DFT results

1. CaY2Te4 [P2/m, No. 10]: r2SCAN+rVV10 ⟨V_Bader⟩(Ca) 14.7 Å3, ⟨V_Bader⟩(Y) 16.3 Å3, ⟨V_Bader⟩(Te) 47.8 Å3
2. Sc6Ir5Cu [Immm, No. 71]: r2SCAN meta-GGA stiffness coefficient c11 268 GPa, stiffness coefficient c12 115 GPa, stiffness coefficient c13 104 GPa, stiffness coefficient c22 263 GPa, stiffness coefficient c23 113 GPa, stiffness coefficient c33 269 GPa
3. Ca3(SeO4)(TeO3)2 [P21]: HSE06 hybrid DFT computed minimum vertical gap between the valence and conduction bands 5.33 eV, computed energy gap including spin-orbit interaction 5.21 eV, computed E_g^dir (with SOC) 5.32 eV
4. Co14RhIr [P4/mmm, No. 123]: r2SCAN meta-GGA Rh atomic magnetic moment μ(Rh) 0.91 μB, Ir atomic magnetic moment μ(Ir) 0.80 μB